First-principles data

TPSS gives neutral antisite aluminum on the iridium sublattice (Al_Ir) (11-fold site) in rhombohedral Ir3Al4 (space group R-3m) (28-atom cell) a density of states N(E) averaged over approximately EF ± 0.4 eV of 0.287 states/eV per atom.
BEEF-vdW gives Pb substituting for In (8-fold site) in La3Zn8In3 (space group C2/m) (1 in 6) a density of states N(E) averaged over approximately EF ± 0.4 eV of 0.548 states/eV per atom.
HSE12s predicts that neutral antisite aluminum on the ruthenium sublattice (Al_Ru) in trigonal RuCoCu2Al6 (space group P3m1) (40-atom cell) has a density of states N(E) averaged over approximately EF ± 0.4 eV of 0.210 states/eV per atom.
SCAN+rVV10 gives orthorhombic Hf2TaMoSi2 (space group Pmn2_1) a density of states N(E) averaged over approximately EF ± 0.4 eV of 0.276 states/eV per atom.
PBEsol+SOC predicts that Pu2Ir3Rh3B4 (space group P6/mmm) has a density of states N(E) averaged over approximately EF ± 0.4 eV of 0.854 states/eV per atom, a maximum site-projected spin moment of 4.794 μB and a largest orbital moment magnitude on any atom of 3.032 μB.
DFT-PBEsol gives neutral antisite gallium on the nitrogen sublattice (Ga_N) in tetragonal Y2ScGaN (space group P4/mmm) (30-atom cell) a density of states N(E) averaged over approximately EF ± 0.4 eV of 0.559 states/eV per atom.
HISS predicts that MoIr3 (space group P63/mmc) has a density of states N(E) averaged over approximately EF ± 0.4 eV of 0.444 states/eV per atom.
hybrid DFT (HSE06) gives Ge14Sb2Se19 (space group P1) (close pair) a density of states N(E) averaged over approximately EF ± 0.4 eV of 0.270 states/eV per atom.
vdW-DF-cx predicts that a lead-on-tantalum substitution (Pb_Ta) in tetragonal Ta2Sn (space group I4/mmm) (1 in 18) has a density of states N(E) averaged over approximately EF ± 0.4 eV of 0.542 states/eV per atom.
DFT-PBEsol gives hexagonal HfCoGe (space group P-62c) a density of states N(E) averaged over approximately EF ± 0.4 eV of 0.450 states/eV per atom.
HISS gives a neutral nickel vacancy (V_Ni) (site 1 of 3) in hexagonal WNi7 (space group P-6m2) (24-atom cell) (remark: doubtful: the average over energy may be far from the value at the Fermi level itself, and can even change the other way) a density of states N(E) averaged over approximately EF ± 0.4 eV of 0.444 states/eV per atom.
AM05 predicts that RuWO5 (space group Amm2) has a density of states N(E) averaged over approximately EF ± 0.4 eV of 0.252 states/eV per atom.
DFT (r2SCAN) gives a neutral yttrium vacancy (V_Y) in hexagonal Mg3Y3CuZnAl (space group P-6) (27-atom cell) a density of states N(E) averaged over approximately EF ± 0.4 eV of 0.699 states/eV per atom.
hybrid DFT (HSE06) predicts that substitutional cadmium (Cd_Co) in cubic Co (space group Fm-3m) (1 in 27) has a density of states N(E) averaged over approximately EF ± 0.4 eV of 0.304 states/eV per atom, a near-EF spin polarization of -50.72 %, a net spin magnetic moment per cell of 48.86 μB and a maximum site-projected spin moment of 2.052 μB.
WC predicts that Cr4BC (space group I422) has a density of states N(E) averaged over approximately EF ± 0.4 eV of 0.852 states/eV per atom.
DFT (LDA) gives rhombohedral Nb2V3Fe (space group R-3m) a density of states N(E) averaged over approximately EF ± 0.4 eV of 1.091 states/eV per atom.